Relaxed structures from a DFT study of C on Al's site near the interface of amorphous Al2O3 on amorphous InGa3Zn2O8

They can include metastable forms and reference structures, such as a clean host or a free molecule. Learned potentials proposed many of the starting structures, and made any amorphous part.

A periodic cell (Al51CGa30In10O158Zn20, charge +1), relaxed in r2SCAN:
270
Lattice="11 0 0 0 11 0 0 0 25.3497" pbc="T T T"
Ga 8.357 3.899 0.237
O 7.863 9.374 0.237
O 0.287 9.903 0.288
In 2.519 3.901 0.415
Zn 7.546 0.324 0.711
Zn 3.612 0.685 0.685
O 5.614 7.187 0.746
Ga 9.583 9.091 0.936
Ga 5.546 5.231 0.96
Ga 3.426 7.328 1.013
O 5.795 3.194 1.209
O 3.686 5.459 1.17
O 8.924 5.46 1.178
O 1.506 7.716 1.209
In 10.959 6.189 1.254
O 8.967 2.822 1.629
O 2.992 2.304 1.677
Zn 10.917 2.879 1.689
O 3.287 10.12 1.741
O 0.362 0.999 1.756
Zn 1.444 9.689 1.902
O 8.975 10.553 2.145
O 6.262 0.356 2.185
O 0.748 4.478 2.35
O 9.853 7.794 2.344
Ga 6.029 2.099 2.625
O 6.004 5.505 2.807
Zn 8.29 6.408 2.788
O 3.917 7.829 2.783
Ga 10.29 0.386 3.137
O 7.244 8 3.135
Zn 8.664 3.696 3.278
Ga 5.606 7.283 3.32
Ga 2.804 2.023 3.452
Ga 3.842 9.886 3.46
In 7.274 10.017 3.469
O 0.364 9.833 3.595
O 4.634 2.548 3.871
Zn 4.75 4.577 3.885
O 0.949 6.738 3.916
O 7.257 2.456 3.966
Ga 10.697 8.079 3.974
O 2.85 0.365 4.142
Ga 1.251 4.836 4.087
O 10 1.842 4.277
O 8.714 5.243 4.334
Zn 2.8 7.155 4.338
O 5.405 9.816 4.418
O 1.735 2.956 4.583
O 3.1 5.215 4.691
O 8.61 10.687 4.956
O 2.936 8.94 5.051
Zn 1.575 10.365 5.114
Ga 8.312 1.534 5.218
O 5.121 7.25 5.154
Ga 5.487 2.473 5.563
O 5.898 4.282 5.622
O 10.022 8.004 5.658
Zn 10.729 2.895 5.814
O 0.52 4.704 5.843
Ga 4.612 8.89 5.974
O 6.667 1.213 6.188
In 7.81 4.989 6.242
Zn 4.803 5.858 6.377
O 8.789 2.869 6.511
In 2.438 3.863 6.52
Zn 10.725 6.323 6.592
In 9.09 9.577 6.693
O 0.506 10.321 6.664
O 4.048 2.454 6.751
O 4.529 10.482 7.018
O 7.054 9.171 7.21
O 0.934 2.436 7.428
Ga 6.313 10.835 7.401
O 9.194 5.723 7.539
O 1.302 7.068 7.489
O 6.292 6.04 7.642
Zn 1.531 0.57 7.735
O 3.636 5.102 7.747
Ga 0.832 8.772 7.729
O 4.197 8.082 7.782
O 8.764 0.246 8.111
In 7.99 2.217 8.45
Ga 4.436 1.929 8.463
O 10.109 8.901 8.483
Zn 2.907 6.765 8.62
Ga 3.842 9.817 8.686
O 6.095 1.155 8.753
In 6.16 7.839 8.763
O 1.999 9.604 8.837
O 3.122 0.781 8.931
Ga 5.403 4.843 8.911
O 7.082 3.994 9.004
Ga 0.267 2.688 9.152
Zn 8.742 5.122 9.296
O 9.584 3.202 9.634
O 0.161 0.865 9.704
O 4.462 3.31 9.685
O 5.44 9.672 9.676
O 1.489 3.893 9.836
Ga 9.524 10.915 9.803
O 7.809 7.358 9.927
Ga 9.548 7.905 9.9
O 4.859 6.294 9.969
Zn 1.823 0.082 10.354
O 10.101 6.242 10.405
O 2.147 7.066 10.547
Zn 6.257 0.2 10.593
O 8.155 0.949 10.643
Ga 3.012 3.317 10.786
In 0.904 5.508 11.04
O 9.799 9.461 11.015
O 2.911 9.848 11.308
O 2.307 1.769 11.512
In 8.967 2.618 11.707
Ga 4.358 6.357 11.747
Zn 7.761 6.44 11.654
O 7.963 4.545 11.936
O 3.213 4.775 11.947
Ga 2.162 8.343 11.912
O 5.187 0.994 12.024
O 10.724 3.91 12.178
O 6.002 6.93 12.398
Zn 3.556 0.176 12.527
O 10.256 1.325 12.904
Ga 9.818 9.058 12.852
Ga 1.087 1.651 12.956
O 3.427 7.468 12.968
O 8.448 7.821 12.995
O 0.586 8.228 12.979
C 10.663 4.543 13.307
O 0.454 5.598 13.29
Ga 5.968 1.908 13.357
O 5.505 3.715 13.45
O 1.854 0.049 13.524
O 7.766 2.421 13.522
Al 7.239 4.215 13.485
Ga 6.673 8.27 13.526
Zn 3.53 3.954 13.728
O 6.571 10.072 13.733
O 1.721 2.978 13.979
O 9.899 4.273 14.244
Al 0.651 7.049 14.33
O 9.777 10.039 14.409
Ga 9.563 0.933 14.64
O 7.41 5.546 14.654
Al 3.717 7.489 14.793
O 4.147 5.696 15.005
O 5.51 1.395 15.104
O 5.727 7.613 15.06
O 3.357 9.296 15.071
Al 2.01 10.492 15.174
O 2.055 6.787 15.262
O 10.277 7.3 15.323
Al 6.508 10.886 15.269
Al 5.821 5.771 15.597
Al 8.671 6.525 15.638
O 10.658 2.032 15.736
O 3.306 3.477 15.731
O 8.124 0.426 15.836
Al 1.589 2.597 15.793
O 2.335 0.988 16.031
Al 2.579 5.174 15.968
O 8.233 8.277 15.997
Al 9.953 9.006 15.971
O 0.686 9.672 16.054
Al 4.829 2.712 16.203
O 0.9 4.298 16.227
Al 10.067 3.654 16.411
O 5.912 4.107 16.417
O 5.769 9.841 16.458
O 9.074 5.164 16.708
Al 6.583 8.233 16.699
Al 4.106 9.389 16.699
O 8.27 2.86 16.871
O 4.138 7.683 17.033
O 6.812 6.379 17.058
Al 7.47 4.384 17.258
Al 8.091 1.232 17.452
O 2.949 10.213 17.619
O 4.427 1.923 17.682
O 2.735 5.374 17.695
Al 1.201 9.632 17.787
Al 2.78 1.04 17.94
O 1.644 2.527 17.855
O 10.253 9.111 18.079
O 10.386 3.465 18.245
Al 2.988 7.04 18.21
O 1.491 7.97 18.24
O 6.669 0.613 18.293
Al 1.301 4.356 18.274
O 6.925 8.528 18.415
O 9.489 0.814 18.45
O 0.984 0.199 18.623
Al 0.045 1.823 18.607
O 0.2 5.725 18.58
Al 7.351 6.819 18.869
O 7.65 4.773 18.985
Al 9.571 5.04 19.02
O 9.091 6.852 19.048
Al 10.847 7.422 18.955
Al 5.256 1.545 19.223
Al 9.566 10.251 19.341
Al 6.492 10.062 19.358
O 3.518 0.913 19.683
O 4.847 9.35 19.663
O 3.567 6.842 19.836
O 6.063 6.422 20.028
O 6.086 2.917 20.122
O 1.962 4.268 20.066
O 8.068 10.043 20.207
O 0.561 1.889 20.313
Al 1.086 0.138 20.507
Al 6.23 4.698 20.516
O 5.867 0.465 20.606
O 2.197 9.723 20.587
O 9.878 4.7 20.723
O 0.288 7.48 20.677
Al 5.029 7.824 20.658
Al 3.873 10.44 20.692
Al 3.032 5.497 20.823
O 10.532 10.32 20.785
Al 1.411 3.056 21.253
O 4.467 4.599 21.377
Al 6.681 1.822 21.486
Al 1.835 8.144 21.547
Al 0.155 5.827 21.575
O 6.382 8.531 21.627
O 3.706 8.246 21.905
Al 7.714 9.558 21.886
O 8.352 2.35 21.989
O 7.271 4.893 22.021
O 1.916 6.263 21.953
Al 8.947 4.213 22.174
O 1.123 0.366 22.299
O 2.783 2.448 22.252
O 0.539 4.009 22.419
O 4.031 10.944 22.483
Al 10.723 10.165 22.609
Al 4.224 3.395 22.661
O 9.195 9.055 22.733
O 5.719 2.463 22.841
O 9.881 6.04 22.799
O 7.208 0.092 22.851
O 0.907 8.808 23.049
Al 2.59 0.826 23.053
Al 6.65 5.775 23.445
O 5.072 6.388 23.436
Al 8.538 1.348 23.471
Al 4.292 7.916 23.504
Al 5.479 10.806 23.538
Al 9.324 7.476 23.569
O 10.044 0.477 23.885
O 9.328 3.779 23.959
Al 0.092 3.99 24.086
O 7.655 7.108 24.061
O 5.466 9.146 24.16
O 4.112 3.493 24.423
O 2.172 0.572 24.71
O 2.962 8.018 24.658
Al 5.77 2.608 24.767
O 6.692 4.575 24.821
Al 1.131 8.385 24.796
O 5.188 0.874 24.909
O 7.595 1.92 24.872
O 0.971 5.185 25.02
O 10.335 7.71 25.014
O 0.566 2.613 25.092
Al 6.655 8.195 25.084
Al 0.459 0.761 25.235

A periodic cell (Al51CGa30In10O158Zn20, charge +1), relaxed in r2SCAN:
270
Lattice="11 0 0 0 11 0 0 0 25.3497" pbc="T T T"
Ga 8.35 3.861 0.217
O 7.859 9.369 0.244
O 0.271 9.909 0.281
In 2.506 3.91 0.414
Zn 7.54 0.314 0.686
Zn 3.597 0.708 0.677
Ga 5.551 5.224 0.941
O 5.7 7.194 0.854
Ga 9.58 9.084 0.935
Ga 3.359 7.326 1.013
O 5.78 3.176 1.202
O 8.923 5.427 1.165
O 3.691 5.477 1.151
In 10.941 6.177 1.229
O 1.473 7.724 1.211
O 8.976 2.79 1.612
O 2.98 2.318 1.681
Zn 10.926 2.876 1.687
O 3.281 10.146 1.739
O 0.374 0.992 1.755
Zn 1.438 9.732 1.886
O 8.988 10.544 2.147
O 6.279 0.335 2.177
O 0.757 4.48 2.339
O 9.866 7.779 2.345
Ga 6.042 2.078 2.606
O 3.914 7.847 2.748
O 6.032 5.464 2.787
Zn 8.307 6.396 2.772
Ga 10.301 0.379 3.135
Zn 8.672 3.677 3.247
Ga 5.628 7.271 3.171
O 7.283 7.982 3.189
Ga 3.854 9.89 3.445
Ga 2.814 2.011 3.451
In 7.302 10.005 3.467
O 0.38 9.831 3.6
O 4.651 2.524 3.86
Zn 4.786 4.553 3.872
O 1.002 6.734 3.925
O 7.275 2.429 3.954
Ga 10.739 8.062 3.959
Ga 1.274 4.834 4.073
O 2.861 0.357 4.155
O 10.028 1.838 4.276
O 8.772 5.221 4.299
Zn 2.87 7.129 4.321
O 5.423 9.834 4.404
O 1.74 2.944 4.579
O 3.131 5.179 4.664
O 2.961 8.92 5.041
O 8.655 10.674 4.955
O 5.121 7.23 5.061
Zn 1.596 10.325 5.114
Ga 8.35 1.525 5.211
Ga 5.534 2.446 5.532
O 5.955 4.251 5.601
O 10.118 8.01 5.669
Zn 10.768 2.906 5.803
O 0.574 4.712 5.847
Ga 4.649 8.868 5.919
O 6.712 1.19 6.173
In 7.877 4.973 6.194
Zn 4.902 5.856 6.323
O 8.822 2.869 6.503
In 2.501 3.854 6.485
Zn 10.799 6.333 6.598
O 4.088 2.413 6.72
In 9.181 9.587 6.694
O 0.629 10.274 6.734
O 4.579 10.456 6.996
O 7.154 9.175 7.254
O 0.991 2.435 7.413
Ga 6.358 10.815 7.374
O 9.246 5.721 7.498
O 6.377 6.008 7.605
Zn 1.614 0.597 7.699
O 3.739 5.071 7.688
O 1.327 7.002 7.665
O 4.283 8.058 7.724
Ga 0.906 8.739 7.827
O 8.917 0.282 8.091
Ga 4.49 1.903 8.43
In 8.064 2.217 8.463
O 10.15 8.873 8.486
Zn 3.058 6.726 8.59
O 6.154 1.132 8.73
In 6.223 7.81 8.747
Ga 3.915 9.775 8.654
O 3.172 0.748 8.905
Ga 5.473 4.815 8.875
O 2.106 9.494 8.96
O 7.149 3.981 9.075
Ga 0.375 2.688 9.153
Zn 8.745 5.17 9.248
O 9.696 3.233 9.609
O 4.537 3.278 9.648
O 5.489 9.652 9.672
O 0.28 0.873 9.754
O 1.664 3.891 9.77
Ga 9.612 10.951 9.803
O 4.901 6.283 9.894
O 7.821 7.212 9.932
Ga 9.498 7.919 9.894
Zn 1.954 0.053 10.358
O 10.13 6.27 10.353
Zn 6.294 0.214 10.585
O 8.215 0.998 10.585
O 2.4 6.993 10.648
Ga 3.144 3.315 10.818
In 0.934 5.572 10.771
O 9.78 9.464 10.982
O 2.973 9.871 11.432
O 2.446 1.787 11.595
In 9.085 2.631 11.667
Zn 7.726 6.294 11.726
Ga 4.339 6.424 11.676
O 0.114 3.808 11.969
O 3.491 4.691 12.007
Ga 2.235 8.343 11.982
O 5.319 1.02 12.074
O 8.213 4.472 12.134
O 5.99 6.96 12.337
Zn 3.724 0.144 12.655
O 10.312 1.248 12.769
Ga 1.095 1.479 12.834
Ga 9.807 8.993 12.795
O 8.434 7.784 12.928
O 0.581 8.092 12.872
O 3.462 7.457 13.042
C 0.657 4.101 13.088
O 0.874 5.352 13.289
Ga 6.197 1.872 13.415
O 1.949 0.087 13.605
O 8.057 2.162 13.64
O 5.986 3.673 13.606
Ga 6.681 8.211 13.562
Zn 4.168 4.238 13.745
O 1.158 3.174 13.81
O 6.562 10.026 13.776
Al 7.805 4.165 13.854
Al 0.728 6.891 14.213
O 9.741 10.04 14.297
Ga 9.424 0.986 14.548
O 9.401 4.439 14.716
O 7.312 5.677 14.734
Al 3.729 7.52 14.89
O 5.51 1.362 15.106
O 4.177 5.704 15.058
O 10.331 7.222 15.14
O 5.713 7.65 15.11
O 3.368 9.34 15.084
O 2.064 6.777 15.264
Al 1.991 10.479 15.269
Al 6.484 10.841 15.315
O 3.228 3.415 15.431
Al 8.874 6.217 15.494
O 10.564 2.043 15.702
Al 5.822 5.831 15.711
Al 9.928 8.923 15.756
O 8.104 0.368 15.882
Al 1.398 2.596 15.945
Al 2.549 5.135 15.913
O 2.21 1.04 16.024
O 8.318 8.127 15.99
Al 4.758 2.702 16.149
O 0.596 9.649 16.057
O 0.871 4.318 16.192
Al 9.847 3.683 16.342
O 5.804 4.118 16.487
O 5.775 9.803 16.523
Al 6.695 8.215 16.72
Al 4.1 9.379 16.745
O 8.137 2.886 16.91
O 8.964 5.241 17.011
O 4.006 7.663 16.968
O 6.625 6.401 17.237
Al 7.333 4.412 17.392
Al 8.042 1.234 17.461
O 2.857 10.231 17.535
O 4.328 1.938 17.638
O 2.706 5.322 17.649
O 1.583 2.554 17.849
Al 1.087 9.616 17.817
Al 2.695 1.038 17.944
O 10.341 3.477 18.205
Al 2.912 7 18.176
O 6.602 0.649 18.307
Al 1.222 4.387 18.257
O 1.455 7.966 18.256
O 10.272 9.121 18.259
O 6.971 8.585 18.444
O 9.431 0.835 18.486
O 0.955 0.232 18.622
Al 10.968 1.848 18.632
O 0.16 5.765 18.594
Al 7.309 6.866 18.944
Al 9.51 5.079 18.977
Al 10.788 7.458 19.014
O 7.546 4.767 19.112
Al 5.185 1.574 19.195
O 9.037 6.872 19.184
Al 6.456 10.092 19.366
Al 9.518 10.277 19.396
O 4.798 9.362 19.623
O 3.459 0.93 19.658
O 3.532 6.839 19.797
O 1.938 4.28 20.047
O 5.991 2.924 20.132
O 6.032 6.476 20.114
O 0.532 1.907 20.319
O 8.013 10.117 20.255
Al 1.06 0.156 20.518
Al 6.206 4.721 20.523
O 5.768 0.472 20.605
Al 4.971 7.853 20.649
O 2.184 9.747 20.606
O 9.86 4.691 20.697
O 0.26 7.497 20.722
Al 3.868 10.483 20.683
Al 3.003 5.511 20.811
O 10.496 10.368 20.826
Al 1.401 3.071 21.24
O 4.439 4.641 21.407
Al 6.62 1.826 21.473
Al 0.129 5.819 21.561
Al 1.805 8.15 21.554
O 6.295 8.611 21.65
O 3.671 8.209 21.913
Al 7.674 9.579 21.911
O 8.303 2.349 21.958
O 7.242 4.891 22.038
O 1.891 6.26 21.95
Al 8.919 4.207 22.14
O 2.773 2.452 22.241
O 1.1 0.389 22.315
O 0.531 4.013 22.41
O 4.004 10.934 22.496
Al 10.697 10.185 22.624
Al 4.2 3.413 22.663
O 9.164 9.062 22.74
O 5.69 2.474 22.846
O 9.863 6.022 22.803
O 7.172 0.107 22.867
Al 2.574 0.836 23.055
O 0.884 8.827 23.057
Al 8.515 1.376 23.455
Al 6.64 5.774 23.456
Al 4.276 7.924 23.512
Al 5.455 10.792 23.545
O 5.069 6.404 23.559
Al 9.314 7.474 23.553
O 10.012 0.493 23.893
O 9.312 3.74 23.929
Al 0.073 3.991 24.068
O 7.647 7.112 24.055
O 5.442 9.142 24.2
O 4.091 3.496 24.428
O 2.156 0.585 24.714
O 2.941 8.031 24.666
Al 5.749 2.603 24.759
O 6.689 4.568 24.825
Al 1.108 8.396 24.792
O 5.175 0.871 24.911
O 7.576 1.929 24.869
O 0.96 5.186 25.006
O 10.318 7.708 25.008
O 0.55 2.622 25.091
Al 6.652 8.187 25.093
Al 0.44 0.772 25.223

A periodic cell (Al51CGa30In10O158Zn20, net moment 1 μB), relaxed in r2SCAN:
270
Lattice="11 0 0 0 11 0 0 0 25.3497" pbc="T T T"
Ga 8.36 3.916 0.224
O 7.867 9.38 0.219
O 0.286 9.906 0.275
In 2.508 3.903 0.425
Zn 7.569 0.336 0.719
Zn 3.605 0.684 0.684
O 5.603 7.187 0.713
Ga 9.583 9.092 0.93
Ga 5.537 5.226 0.954
Ga 3.438 7.34 0.993
O 3.68 5.467 1.148
O 8.94 5.474 1.15
O 5.784 3.19 1.199
O 1.514 7.727 1.189
In 10.978 6.194 1.257
O 8.97 2.828 1.601
O 2.987 2.297 1.672
Zn 10.915 2.87 1.686
O 3.29 10.105 1.721
O 0.357 0.99 1.755
Zn 1.439 9.702 1.9
O 8.982 10.559 2.133
O 6.265 0.35 2.176
O 0.78 4.462 2.317
O 9.861 7.802 2.333
Ga 6.031 2.096 2.618
O 6.007 5.503 2.788
Zn 8.298 6.406 2.769
O 3.931 7.823 2.765
O 7.249 8.006 3.085
Ga 10.288 0.384 3.156
Zn 8.69 3.676 3.276
Ga 5.619 7.28 3.312
Ga 3.852 9.869 3.442
Ga 2.811 2.015 3.452
In 7.285 10.018 3.474
O 0.374 9.835 3.601
O 4.638 2.539 3.865
O 7.277 2.452 3.934
Zn 4.774 4.574 3.901
O 0.947 6.723 3.854
Ga 10.704 8.073 3.971
O 2.859 0.347 4.125
Ga 1.257 4.818 4.068
O 10.003 1.87 4.267
O 8.719 5.244 4.308
Zn 2.796 7.136 4.302
O 5.414 9.788 4.406
O 1.742 2.95 4.577
O 3.102 5.213 4.665
O 8.657 10.686 4.939
O 2.95 8.91 5.026
O 5.159 7.223 5.142
Zn 1.6 10.338 5.122
Ga 8.309 1.532 5.208
Ga 5.46 2.452 5.574
O 5.895 4.255 5.622
O 10.063 8.015 5.665
Zn 10.704 2.923 5.846
O 0.52 4.718 5.817
Ga 4.617 8.854 5.961
O 6.647 1.164 6.119
In 7.825 4.984 6.222
Zn 4.822 5.859 6.394
O 8.762 2.867 6.507
In 2.443 3.88 6.513
Zn 10.759 6.335 6.621
O 4.016 2.408 6.75
In 9.126 9.584 6.712
O 0.627 10.31 6.737
O 4.521 10.45 7.008
O 7.085 9.174 7.223
O 0.944 2.484 7.448
Ga 6.306 10.823 7.366
O 9.216 5.709 7.522
O 1.34 7.05 7.527
O 6.336 6.007 7.633
Zn 1.593 0.653 7.688
O 3.664 5.079 7.744
O 4.236 8.038 7.751
Ga 0.885 8.76 7.808
O 8.848 0.263 8.104
Ga 4.426 1.9 8.467
In 8.021 2.215 8.483
O 10.137 8.881 8.505
O 6.103 1.137 8.72
Zn 2.931 6.718 8.675
Ga 3.868 9.758 8.675
In 6.199 7.816 8.762
O 3.115 0.726 8.936
Ga 5.44 4.819 8.915
O 2.072 9.433 9.003
O 7.114 3.987 9.091
Ga 0.33 2.712 9.201
Zn 8.773 5.137 9.289
O 9.632 3.22 9.627
O 4.478 3.286 9.674
O 5.441 9.643 9.697
O 0.211 0.882 9.778
Ga 9.567 10.914 9.816
O 1.533 3.927 9.914
O 4.863 6.299 9.923
O 7.829 7.283 9.943
Ga 9.556 7.892 9.932
O 10.137 6.233 10.416
Zn 1.833 10.988 10.354
Zn 6.265 0.199 10.58
O 8.166 0.96 10.612
O 2.265 6.923 10.721
Ga 3.066 3.343 10.823
O 9.819 9.446 11.035
In 0.83 5.449 11.226
O 2.872 9.862 11.467
O 2.391 1.816 11.614
In 9.052 2.595 11.674
Ga 4.308 6.432 11.689
Zn 7.744 6.351 11.692
O 5.26 1.043 12.046
O 3.413 4.724 12.021
Ga 2.167 8.309 11.996
O 8.108 4.49 12.052
O 10.841 3.703 12.246
O 5.985 6.947 12.36
Zn 3.588 0.266 12.554
O 10.237 1.165 12.844
Ga 1.007 1.643 12.856
Ga 9.818 9.019 12.864
O 3.464 7.477 13.049
O 8.434 7.801 12.994
O 0.557 8.089 12.997
Ga 6.12 1.886 13.384
O 0.624 5.349 13.46
Ga 6.666 8.267 13.492
O 1.879 0.193 13.596
O 7.966 2.252 13.649
O 5.857 3.707 13.595
C 0.039 4.056 13.581
Al 7.64 4.123 13.685
Zn 4.006 4.213 13.735
O 6.562 10.065 13.748
O 1.074 3.129 14.022
Al 0.646 6.889 14.343
O 9.934 4.065 14.378
O 9.765 10.019 14.408
Ga 9.475 0.949 14.596
O 7.525 5.544 14.752
Al 3.723 7.51 14.864
O 5.512 1.381 15.105
O 4.201 5.708 15.055
O 5.785 7.608 15.074
O 3.351 9.331 15.094
Al 2.002 10.52 15.195
O 2.072 6.768 15.296
Al 6.491 10.867 15.286
O 10.311 7.271 15.362
O 3.251 3.424 15.461
Al 5.892 5.782 15.601
Al 8.721 6.534 15.742
O 8.102 0.378 15.868
O 10.607 1.927 15.861
Al 1.455 2.568 15.863
Al 2.57 5.133 15.925
Al 9.98 9.01 15.939
O 2.316 1.024 16.046
Al 4.789 2.711 16.147
O 8.281 8.279 16.062
O 0.684 9.692 16.073
O 0.898 4.295 16.268
Al 10.005 3.63 16.355
O 5.864 4.119 16.448
O 5.76 9.829 16.483
Al 6.614 8.244 16.706
Al 4.094 9.401 16.724
O 8.216 2.863 16.84
O 9.078 5.161 16.818
O 4.101 7.681 16.985
O 6.815 6.385 17.096
Al 7.429 4.38 17.296
Al 8.071 1.228 17.443
O 2.934 10.236 17.627
O 4.385 1.975 17.656
O 2.763 5.322 17.656
Al 1.188 9.635 17.806
Al 2.758 1.056 17.943
O 1.626 2.536 17.853
O 10.276 9.116 18.127
O 10.36 3.461 18.227
Al 2.971 7.004 18.167
O 1.496 7.963 18.229
O 6.633 0.632 18.288
Al 1.286 4.359 18.257
O 6.915 8.537 18.433
O 9.45 0.821 18.473
O 0.965 0.214 18.623
Al 0.005 1.825 18.593
O 0.213 5.736 18.586
Al 7.345 6.831 18.891
O 7.62 4.768 19.017
Al 9.568 5.04 18.972
O 9.085 6.854 19.04
Al 10.843 7.434 18.953
Al 5.237 1.567 19.198
Al 6.471 10.075 19.364
Al 9.553 10.258 19.352
O 4.817 9.36 19.636
O 3.508 0.938 19.667
O 3.563 6.831 19.795
O 1.961 4.266 20.048
O 6.055 6.434 20.041
O 6.068 2.918 20.115
O 8.05 10.064 20.208
O 0.541 1.903 20.302
Al 1.064 0.156 20.507
Al 6.228 4.701 20.508
O 5.831 0.469 20.595
Al 5.007 7.834 20.634
O 2.185 9.746 20.579
O 9.869 4.712 20.693
O 0.272 7.502 20.675
Al 3.866 10.465 20.677
Al 3.026 5.499 20.802
O 10.514 10.339 20.796
Al 1.4 3.065 21.239
O 4.457 4.602 21.364
Al 6.664 1.82 21.477
Al 1.82 8.157 21.536
Al 0.139 5.835 21.551
O 6.355 8.564 21.599
O 1.903 6.268 21.922
O 3.689 8.24 21.882
Al 7.7 9.569 21.883
O 8.34 2.353 21.971
O 7.266 4.893 22.015
O 2.772 2.456 22.243
Al 8.947 4.219 22.151
O 1.11 0.383 22.297
O 0.522 4.015 22.402
O 4.016 10.948 22.473
Al 10.71 10.177 22.613
Al 4.214 3.405 22.655
O 9.181 9.059 22.727
O 7.192 0.105 22.835
O 5.707 2.469 22.831
O 9.868 6.046 22.777
O 0.9 8.821 23.039
Al 2.581 0.836 23.05
Al 6.646 5.776 23.436
O 5.07 6.391 23.4
Al 8.529 1.363 23.462
Al 4.291 7.918 23.48
Al 5.467 10.812 23.528
Al 9.32 7.479 23.563
O 10.029 0.482 23.879
O 9.322 3.775 23.937
O 7.648 7.115 24.045
Al 0.088 3.988 24.074
O 5.465 9.149 24.139
O 4.101 3.499 24.416
O 2.962 8.023 24.633
O 2.165 0.574 24.706
Al 5.759 2.607 24.762
O 6.688 4.581 24.814
Al 1.131 8.391 24.786
O 5.169 0.878 24.894
O 7.581 1.92 24.86
O 0.967 5.186 25.002
O 10.337 7.713 25
O 0.558 2.61 25.08
Al 6.654 8.204 25.074
Al 0.453 0.763 25.234
